Calculated properties

We ran DFT-LDA on tetragonal Y₂PdAg (space group P4/mmm) (+2% biaxial strain in the (110) plane, other dimensions held) and found that its density of states N(E) averaged over approximately EF ± 0.2 eV is 0.789 states/eV per atom and its average in-plane stress (σxx + σyy)/2 (tensile > 0) is 3.696 GPa.
When cubic HfZnNiAl (space group F4̄3m) is calculated with SevenNet-l3i5 (machine-learned potential), the lowest zone-center optical phonon frequency (negative if imaginary) is 104.6 cm^-1.
We ran PET-OMAD-S (machine-learned potential) on tetragonal La₂Zn₂PSbO₂ (space group P4mm) (+3% uniaxial strain along [100], other dimensions held) (remark: without LO-TO splitting) and found that its highest phonon wavenumber at q = 0 (without LO–TO splitting) is 357 cm^-1.
We ran r2SCAN+SOC on LaTiN2 (space group R-3m) and found that its ΔEf is -1.55 eV/atom.
When trigonal Mo₄W₅ (space group P3̄m1) (+1.5% shear strain between [1-100] and [0001]) is calculated with HISS+SOC, the density of states N(E) averaged over approximately EF ± 0.2 eV is 0.283 states/eV per atom, the total energy per atom referenced to zero strain is 1.898 meV/atom and the shearing stress is 2.706 GPa.
We ran r²SCAN on rhombohedral ZnHfN₂ (space group R3̄m) and found that its me* is 0.56 m_0.
We ran vdW-DF2 on rhombohedral NaInSe₂ (space group R3̄m) and found that its ΔEf is -0.87 eV/atom.
We ran vdW-DF-cx on monoclinic Al₂Si₂O₇ (space group C2/m) and found that its average volume per atom is 9.9 Å^3/atom.
When rhombohedral BaBi₂S₄ (space group R3̄m) is calculated with DFT-LDA, the lowest zone-center optical phonon frequency (negative if imaginary) is 35.02 cm^-1.
When tetragonal MgZn₃S₄ (space group P4̄m2) (on the lattice of CdZn3S4) is calculated with GGA-PBEsol (remark: without LO-TO splitting), the highest phonon wavenumber at q = 0 (without LO–TO splitting) is 387 cm^-1.
When monoclinic InGaAl₄N₃P₃ (space group Cm) (+3% uniaxial strain along [100]) is calculated with r2SCAN0+SOC, the calculated bandgap is 1.70 eV.
We ran SevenNet-l3i5 (machine-learned potential) on monoclinic CsK₃Au₂Sb₂ (space group Pm) (remark: doubtful: it relaxed to a cell whose proportions differ from the given one's by over 8%) and found that its average volume per atom is 37.6 Å^3/atom.
When tetragonal Ti₂FeIr₂CuGa₂ (space group P4̄m2) is calculated with MACE-MPA-0 (machine-learned potential), the average volume per atom is 13.8 Å^3/atom.
When orthorhombic AgCuGa₂ (space group Pmm2) is calculated with GGA-PBEsol, the ΔEf is 0.01 eV/atom.
When orthorhombic ZnMgO₂ (space group Pmmn) is calculated with PET-MAD-S 1.6+D3(BJ) (machine-learned potential), the average volume per atom is 9.4 Å^3/atom.
When rhombohedral MgZn₃STe₃ (space group R3m) is calculated with GGA-PBEsol, the calculated bandgap is 1.12 eV.